DFT results

Compound  Space group  System  Method  Remark  Result
RhPt2Cu8  C2/m  neutral C interstitial, 33-atom cell  DFT (PBEsol)  -  N(E) within ~0.4 eV of EF 0.488 states/eV per atom
YPo(001)  Fm3̄m  6.2 Å film  r2SCAN meta-GGA  -  N(E) within ~0.2 eV of EF 0.635 states/eV per atom
Sr₂AuN(112̄0)  R3̄m  3.8 Å film  rev-vdW-DF2  -  conduction band minimum below the vacuum level 2.18 eV
ScPt₅Zn₄(110)  P4/mmm  8.2 Å film  DFT (PBEsol)  -  work function Φ 4.52 eV
PbSnSe₃  C2  -  DFT-LDA  -  N(E) within ~0.4 eV of EF 0.268 states/eV per atom
Ca₂WSeO₈  P2/c  -  HSE12s  -  computed Eg 5.89 eV
RuPd₇  Fm3̄m  Vac(Pd) (q = 0) (next to 12 Pd), 32-atom cell, Ru-rich  MACE-MPA-0 (machine-learned potential)  -  formation enthalpy 1.17 eV
V₂CSi  P6₃/mmc  C(Si) (q = 0), 32-atom cell  HSE06 hybrid DFT  -  N(E) within ~0.4 eV of EF 0.345 states/eV per atom
HfTa₂N(100)  P4/nmm  6.5 Å film  PET-OMAD-S (machine-learned potential)  -  surface energy 2.61 J/m²
full-Heusler MnCo₂Sn  -  Ga(Sn), 12.5% Ga  PBEsol+SOC  -  N(E) within ~0.4 eV of EF 0.483 states/eV per atom; net spin magnetization integrated over the cell 39.19 μ_B; largest local spin magnetic moment μ_spin 3.174 μ_B; magnitude of the largest atomic orbital magnetic moment 0.032 μ_B
ScMn₂Al₅(100)  I4/mmm  7.8 Å film  DFT (PBEsol)  -  N(E) within ~0.2 eV of EF 0.713 states/eV per atom; spin polarization near the Fermi level -19.85 %; largest local spin magnetic moment μ_spin 3.118 μ_B
InGa2As2Sb  P1  -  r2SCAN+rVV10  -  volume 26.2 Å^3/atom
Ti₅GeSb₂(101)  I4/mcm  6.9 Å film  BEEF-vdW  -  N(E) within ~0.2 eV of EF 1.318 states/eV per atom
Ba2MgUO6  Fm-3m  N substituting for O, 1 in 18  r2SCAN meta-GGA  -  net spin magnetization integrated over the cell 1 μ_B; largest local spin magnetic moment μ_spin 0.378 μ_B
In₂Ga₅Sb₇  P1  Liᵢ (q = 0), 28-atom cell, from the pure elements  HSE06 hybrid DFT  doubtful: it includes the strain energy of another functional's geometry  formation enthalpy 0.04 eV
Li2PbGeSe4  I-42m  (100) surface, 3.4 Å film  WC  -  conduction band minimum below the vacuum level 3.61 eV
SrAgSi  I-4m2  -  DFT (PBEsol)  -  N(E) within ~0.4 eV of EF 0.543 states/eV per atom
ordered Cs₀.₅K₀.₅MgAs  P4mm  -  PET-MAD-S 1.6 (machine-learned potential)  -  C44 11.42 GPa; ν_VRH 0.189; longitudinal wave velocity of the polycrystalline aggregate 3.436 km s⁻¹; transverse sound velocity vt of the polycrystalline aggregate 2.127 km s⁻¹; elastic Debye temperature θD 226.2 K
RhPtGe₂  Pmn2₁  -  HSE06 hybrid DFT  -  N(E) within ~0.2 eV of EF 0.116 states/eV per atom
PbS2  -  (010) film, about 10 Å thick  r2SCAN meta-GGA  -  conduction band minimum below the vacuum level 3.36 eV
Ta9Nb2  C2/m  (100) surface, 7.7 Å film  HSE06 hybrid DFT  -  N(E) within ~0.2 eV of EF 0.876 states/eV per atom
Sc₅Ru₄In  P4/mmm  -  DFT (PBEsol)  -  wavenumber of the lowest-lying optical phonon at the Brillouin zone centre (negative if imaginary) 49.98 1/cm
LaAu₃Ge  Cm  -  DFT (PBEsol)  -  minimum atomic pair distance r_min 2.471 angstrom
Fe₄PtNi(110)  Pmmm  4.2 Å film  DFT (PBEsol)  doubtful  N(E) within ~0.2 eV of EF 1.065 states/eV per atom; spin polarization near the Fermi level -72.86 %